First-principles data

Crystal & Case & Functional & Remark & Formation energy at the electrode's Fermi level (against H2 molecules and O2 molecules) [eV] \\
\hline
H on O's site in a stack of monoclinic HfO$_{2}$(010) between TiN(001) electrodes with 3.7 more O per nm² & interface 1, m-HfO$_{2}$ side, 10.0 Å from the electrode's surface plane, site bonded to 3 Hf, 9.4×10¹³ /cm² & HSE06 hybrid DFT & one site in one model; includes a wider rearrangement of the stack; not checked against measurements & 4.75 \\